{"compound": "Ti3Mg2O8", "space_group": "P6_3mc", "method": "HSE06", "theoretical E_g (direct) [eV]": 4.51}
{"compound": "YTlTe4", "space_group": "P4/nbm", "system": "start: r²SCAN", "method": "GW (G0W0@r²SCAN)", "theoretical bandgap [eV]": 0.74}